Calculated properties

- 4H-silicon carbide, Si_{C}–Ti_{Si} pair, 4H polytype, charge +3, spin 1/2, on the quasi-cubic site of C and the quasi-cubic site of Si, about Cs symmetry, nucleus: Si with 4 C at 1.81 to 1.93 Å, 1 Ti at 2.29 Å and 3 Si at 2.41 to 2.45 Å, part of the defect, 2.29 Å from the atom with the most spin: DD-PBE0 on HSE06 geometries (remark: the ground state is unsure) net unpaired spin inside the atomic Voronoi polyhedron 0.003 electrons
- molecule of O2 occupying an interstice in an amorphous oxide of Ga and Zn in the atomic ratio 1:2, site bordering a void, where at charge 0 it is a triplet O2 molecule with two O–Zn bonds, 2.46 Å and 2.36 Å: DD-PBE0 (remark: a learned potential made the glass; not checked against measurements, and a related check on crystals missed; one site in one model) (0/−2) charge transition level below the CBM 1.45 eV, (0/−1) charge transition level below the CBM 1.72 eV, (−1/−2) charge transition level below the CBM 1.17 eV